DFT results

| Formula | Case | Theory | Remark | Result |
|---|---|---|---|---|
| cleavage of the Ga–N bond by aqueous OH⁻ in the GaCl2(H2O)-NH2 cluster model of GaN | 3 additional explicit water molecules, 1 M etchant, hydrolysis | ωB97M-V/SMD//B3LYP-D4 | this method missed its lab check; the metal has fewer neighbors than in many solids, so may react far more easily than its film; the metal may hold too few waters; ωB97M-V's barriers on metals are below measured ones | Δ‡G at 25 °C (greatest increase from the reactants or any preceding local minimum) 25.9 kJ/mol; log10 k (Eyring, per bond, k in s⁻¹, 25 °C, 1 M etchant) 8.3 |
| cleavage of the Si–O bond by aqueous HF2⁻ in the Si(OH)F2-OSi(OH)3 cluster model of SiO2 | associative attack at 1 molar etchant, with 3 more water molecules included explicitly | ωB97M-V/SMD//B3LYP-D4 | this method missed its lab check | Δ‡G at 25 °C (greatest increase from the reactants or any preceding local minimum) 45.5 kJ/mol; log10 k (Eyring, per bond, k in s⁻¹, 25 °C, 1 M etchant) 4.8; Eyring log(k_2/M⁻¹ s⁻¹) per bond at 25 °C and infinite dilution 8.5 |